compound; system; method; remark; result
Al2O3 (amorphous, 7.2 surface OH per nm²); Al atom (bonded to 2 C and Cl, and to O of the surface) of intact adsorbed AlMe2Cl, areal coverage of 0.90 per square nanometer; PBEsol ΔSCF on r2SCAN+rVV10 geometries; "its lab check passed, but had no case like this; one small patch, and a learned potential made the glass; the surface is metastable, as it has a lower form; its calibration, in a metal, may not carry over; a bond of the surface opens"; Al 2p3/2 BE (vs. E_vac of the adsorbate-free surface, one-point calibration to experiment) 78.32 eV
bare, unpassivated (110) RuAl; "surface Al atom (bonded to 6 Ru and 4 Al, and to Mg of the adsorbate; 0.1 Å below the adsorbate-free surface's top heavy atom) beside reacted MgCp2 (split into C5H5Mg (on Al and Ru) and C5H5 (on Ru)), areal coverage of 1.00 per square nanometer"; PBEsol ΔSCF on r2SCAN+rVV10 geometries; "its lab check passed, but had no case like this; its calibration, in a metal, may not carry over; other products may be lower"; Al 2p3/2 binding energy (referenced to the Fermi level, calibrated to one measured line) 71.77 eV
bare, unpassivated (10-10) AlN; "surface Al atom (bonded to 3 N, and to N of the adsorbate; level with the adsorbate-free surface's top heavy atom) beside intact adsorbed pyridine, areal coverage of 1.08 per square nanometer"; PBEsol ΔSCF on r2SCAN+rVV10 geometries; "its lab check passed, but had no case like this; its calibration, in a metal, may not carry over"; Al 2p3/2 BE (vs. E_vac of the adsorbate-free surface, one-point calibration to experiment) 77.87 eV
bare, unpassivated (110) NiAl; "surface Al atom (bonded to 6 Ni and 2 Al, and to Cl of the adsorbate; 0.2 Å above the adsorbate-free surface's top heavy atom) beside intact adsorbed AlMe2Cl, areal coverage of 1.08 per square nanometer"; PBEsol ΔSCF on r2SCAN+rVV10 geometries; "its lab check passed, but had no case like this; its calibration, in a metal, may not carry over"; Al 2p3/2 binding energy (referenced to the Fermi level, calibrated to one measured line) 72.90 eV